DFT results

Hf3BN5 in P21/c by r2SCAN+rVV10 => total magnetic moment per atom 0.00 μ_B/atom
In3Ir12HfB2 in P-4m2, compare: mixture by RPBE => V0 (RPBE) 15.12 A^3/atom, E_form (GGA-RPBE) -0.280 eV per atom
TcTa2K3O8F in P4/mmm by r2SCAN => total magnetic moment per atom 0.00 μ_B/atom
GaNiYS4 in Pnma by r2SCAN+rVV10 => formation energy from the elements -1.28 eV per atom
Cr2Se2IBr in Pmm2 by r2SCAN+rVV10 (remark: the magnetic order is undecided) => total magnetic moment per atom 1.00 μ_B/atom
MoIn2O6 in P2/c by r2SCAN => calculated density 6.42 g/cm3, E_hull (compound itself excluded from the hull) 54 meV/atom, cohesive energy of the solid 4.97 eV per atom
Sn12Ge5 in Fd-3m by r2SCAN => calculated density 4.85 g/cm3, cohesive energy of the solid 3.37 eV per atom
Zn6CuPd3Co2 in P-3m1 by PBEsol => largest site-resolved magnetic moment 0.65 Bohr magnetons, Js 0.00 T, Fermi-level spin polarization magnitude 0.00 %, E(lowest non-FM order) − E(FM) -6 meV per magnetic atom
rhombohedral AlBiO3 (0001) surface in R3c by r2SCAN => γ_surf 1.14 J/m²
beta-SnS in Cmcm by r2SCAN+rVV10 => total magnetic moment per atom 0.00 μ_B/atom
WV6Y in I4/mmm by r2SCAN => atomic volume 15.7 A^3/atom
Sn2BeN2 in P-4m2 by r2SCAN+rVV10 => total magnetic moment per atom 0.00 μ_B/atom
Cr6B in P4/mmm by r2SCAN => formation energy from the elements 0.12 eV per atom
CdSnSb2 in I-42d, (211) surface by r2SCAN+rVV10 => γ_surf 0.57 J/m²
NiCu2O3 in C2/m by r2SCAN+U => calculated density 6.65 g/cm3, E_hull (compound itself excluded from the hull) 66 meV/atom
BaCl2 in P63/mmc by r2SCAN => electronic dielectric permittivity εel (r2SCAN meta-GGA) 3.34